First-principles data

When trigonal H2CoO2 [P-3m1, no. 164] (-1.6% equibiaxial strain in (0001)) is calculated with r2SCAN+rVV10, the volume per atom is 7.5 A^3/atom.
We ran PBEsol on cubic CoFe2O4 [Fd-3m, no. 227] (under 5 GPa) and found that its volume per atom is 9.1 A^3/atom.